Calculations on Ca2PtLi in Cm with r²SCAN yield an electronic DOS in a window of about ±0.4 eV centered on the Fermi energy of 0.512 states/eV per atom. Calculations on E-phase TiNiSi with LDA yield an electronic DOS in a window of about ±0.4 eV centered on the Fermi energy of 0.547 states/eV per atom. With HSEsol, we obtain for a neutral Sc-on-Ge antisite in Sc4GeS2 in P21/m (28-atom cell) an electronic DOS in a window of about ±0.4 eV centered on the Fermi energy of 0.450 states/eV per atom. With WC, we obtain for Cu in C2/m an electronic DOS in a window of about ±0.4 eV centered on the Fermi energy of 0.274 states/eV per atom. With HSE06, we obtain for nickel incorporated on the copper sublattice in Pd2CuAs in Fm-3m (1 out of 8) an electronic DOS in a window of about ±0.4 eV centered on the Fermi energy of 0.332 states/eV per atom. Calculations on a neutral O vacancy (5-fold site) in Sr6NbO8 in Fm-3m (30-atom cell) with r²SCAN yield an electronic DOS in a window of about ±0.4 eV centered on the Fermi energy of 0.441 states/eV per atom. With r²SCAN, we obtain for a neutral cobalt vacancy defect in CoNi2Sb in P4/mmm (32 atoms/cell) an electronic DOS in a window of about ±0.4 eV centered on the Fermi energy of 0.831 states/eV per atom. Calculations on hafnium incorporated on the calcium sublattice in CaAg2Sn in Pmmn (1 out of 8) with LDA yield an electronic DOS in a window of about ±0.4 eV centered on the Fermi energy of 0.277 states/eV per atom. With MS-PBEl, we obtain for Ti2CoAl in Cm an electronic DOS in a window of about ±0.4 eV centered on the Fermi energy of 0.883 states/eV per atom, a spin polarisation in the vicinity of the Fermi level of -10.83 % and a largest local magnetic moment (spin contribution) of 0.875 μ_B. With r2SCAN+rVV10, we obtain for a neutral aluminum vacancy defect (site 2 of 2) in MnCo5Al4 in P4/mmm (40 atoms/cell) an electronic DOS in a window of about ±0.4 eV centered on the Fermi energy of 0.525 states/eV per atom, a spin polarisation in the vicinity of the Fermi level of 24.80 % and a largest local magnetic moment (spin contribution) of 3.207 μ_B. With HSE06, we obtain for a neutral aluminum vacancy defect (site 2 of 3) in CoPtNi3Al3 in Pm (24 atoms/cell) an electronic DOS in a window of about ±0.4 eV centered on the Fermi energy of 0.390 states/eV per atom. Calculations on magnesium incorporated on the tin sublattice in NiAs-type SnCu (1 out of 16) with AM05 yield an electronic DOS in a window of about ±0.4 eV centered on the Fermi energy of 0.326 states/eV per atom. With HSE06, we obtain for Cu3In7 in Im-3m an electronic DOS in a window of about ±0.4 eV centered on the Fermi energy of 0.324 states/eV per atom. With MS-PBEl, we obtain for Ba4ZnO in Cmcm an electronic DOS in a window of about ±0.4 eV centered on the Fermi energy of 0.934 states/eV per atom. Calculations on a neutral palladium vacancy defect (4-fold site) in MgLa2Pd3As4 in P-4m2 (40 atoms/cell) with r²SCAN yield an electronic DOS in a window of about ±0.4 eV centered on the Fermi energy of 0.327 states/eV per atom. Calculations on a neutral zinc vacancy defect in Nb2Zn3Ga in R-3m (24 atoms/cell) with r2SCAN+SOC yield an electronic DOS in a window of about ±0.4 eV centered on the Fermi energy of 0.489 states/eV per atom.